LAK on r2SCAN geometries run on amorphous In-Ga-Zn-O (In:Ga:Zn = 1:3:6), O atom (bonded to 4 Zn; 3.44 Å from the defect) at an O vacancy (charge 0; the missing O was bonded to 1 Ga and 3 Zn; nearest metals Zn at 1.4 Å, Ga at 1.6 Å, Zn at 2.4 Å, Zn at 2.6 Å and Zn at 3.3 Å) (remark: such values missed their lab check; a learned potential made the glass; includes a lasting rearrangement of the glass) finished: nuclear quadrupole coupling constant C_Q of ¹⁷O = -1.72 MHz
r2SCAN meta-GGA run on amorphous indium-gallium oxide (2:1 In:Ga), O atom (bonded to 3 In and 1 Ga; 3.23 Å from the defect) at an O vacancy (charge 0; the missing O was bonded to 2 In and 2 Ga; nearest metals Ga at 1.6 Å, In at 2.1 Å, Ga at 2.2 Å, In at 2.4 Å and Ga at 3.4 Å) (remark: such values missed their lab check; a learned potential made the glass; the structure isn't a minimum in HSE06) finished: nuclear quadrupole coupling constant C_Q of ¹⁷O = 3.16 MHz, electric-field-gradient (EFG) asymmetry η = 0.76
r2SCAN meta-GGA run on amorphous indium-zinc oxide (2:1 In:Zn), O atom (bonded to 4 In at 2.11 to 2.24 Å) (the lower in coupling of 2 such), pristine, quenched model 7 (remark: such values missed their lab check; a learned potential made the glass) finished: nuclear quadrupole coupling constant C_Q of ¹⁷O = 1.53 MHz, electric-field-gradient (EFG) asymmetry η = 0.61
r2SCAN meta-GGA run on amorphous In-Ga-Zn oxide (In:Ga:Zn = 1:2:1), O atom (bonded to 2 In and 1 Ga at 1.84 to 2.32 Å), defect-free, quenched sample 6 (remark: such values missed their lab check; a learned potential made the glass) finished: nuclear quadrupole coupling constant C_Q of ¹⁷O = 5.17 MHz, electric-field-gradient (EFG) asymmetry η = 0.30
r2SCAN meta-GGA run on amorphous In-Ga-Zn-O (In:Ga:Zn = 3:1:1), O atom (bonded to 1 In, 1 Ga and 1 Zn; 3.52 Å from the defect) at interstitial H (charge -1; as a hydroxyl; nearest metals In at 2.7 Å, In at 2.7 Å, In at 2.7 Å, In at 2.8 Å and Ga at 3.1 Å) (remark: such values missed their lab check; a learned potential made the glass; metals trap two of the electrons, and in HSE06 such forms are almost never as stable as charge +1; includes a lasting rearrangement of the glass) finished: nuclear quadrupole coupling constant C_Q of ¹⁷O = 4.47 MHz, electric-field-gradient (EFG) asymmetry η = 0.67
r2SCAN meta-GGA run on amorphous Ga-Zn oxide (Ga:Zn = 1:1), O atom (bonded to 2 Ga and 1 Zn; 3.18 Å from the defect) at an O vacancy holding one H (charge +1; as H on metal; the missing O was bonded to 1 Ga and 3 Zn; nearest metals Zn at 1.7 Å, Zn at 2.0 Å, Ga at 2.1 Å, Zn at 2.9 Å and Ga at 3.4 Å) (remark: such values missed their lab check; a learned potential made the glass) finished: nuclear quadrupole coupling constant C_Q of ¹⁷O = 5.37 MHz, electric-field-gradient (EFG) asymmetry η = 0.85
HSE06 on r2SCAN geometries run on amorphous indium-zinc oxide (1:3 In:Zn), O atom (bonded to 1 In and 3 Zn; 3.06 Å from the defect) at an O vacancy holding one H (charge -1; as H on metal; the missing O was bonded to 1 In and 3 Zn; nearest metals Zn at 1.5 Å, Zn at 1.9 Å, In at 2.2 Å, Zn at 2.7 Å and Zn at 2.9 Å) (remark: such values missed their lab check; a learned potential made the glass; it may ionize in a larger cell; metals trap two of the electrons, and in HSE06 such forms are almost never as stable as charge +1) finished: nuclear quadrupole coupling constant C_Q of ¹⁷O = -3.11 MHz
LAK on r2SCAN geometries run on amorphous In-Ga oxide (In:Ga = 1:5), O atom (bonded to 2 In and 2 Ga; 3.84 Å from the defect) at an O vacancy holding two H (charge +2; as one H on metal and a hydroxyl; the missing O was bonded to 3 Ga; nearest metals Ga at 1.9 Å, Ga at 1.9 Å, Ga at 3.1 Å, Ga at 3.8 Å and Ga at 3.9 Å) (remark: such values missed their lab check; a learned potential made the glass) finished: nuclear quadrupole coupling constant C_Q of ¹⁷O = 2.62 MHz